[r2SCAN] Ti4AlAsN2 (P-6m2): absolute value of eQV_zz/h at the arsenic nucleus = 62.4 MHz, highest zero-field quadrupole resonance frequency of the As nuclei = 31.2 MHz, principal component of the electric field gradient at the nitrogen site = -0.08 ×10²¹ V/m², asymmetry parameter η of the N EFG tensor = 0.00, absolute value of eQV_zz/h at the nitrogen nucleus = 0.042 MHz, highest zero-field quadrupole resonance frequency of the N nuclei = 0.031 MHz